Simulation summary

compound	case	method	shortest bond length W-W [Å]	longest bond length W-W [Å]	bond length W-C (to the adsorbate) [Å]
clean W(110)	surface W atom (bonded to 10 W, and to C of the adsorbate; 0.1 Å above the adsorbate-free surface's top heavy atom) beside intact adsorbed 1,3-dimethylimidazol-2-ylidene, coverage 0.88 per nm²	r2SCAN+rVV10	2.68	3.21	2.11